Simulation summary

EV93 gives Al2Rh3Fe (space group P4/mmm, no. 123) (-2.4% biaxial strain in the (001) plane) a density of states within about 0.2 eV of the Fermi level of 0.478 states/eV per atom, a spin polarisation near the Fermi level of -55.97 %, a largest spin moment on one atom of 3.174 μB, a magnetocrystalline anisotropy (positive for an easy axis) of 0.001 meV/atom, a magnetocrystalline anisotropy per volume (positive for an easy axis) of 0.017 MJ/m³ and an orbital moment of the most magnetic element of 0.049 μB.
HSE06 gives Pd2Ca2TeSeO12 (space group C2, no. 5) a volume of 12.4 Å³ per atom.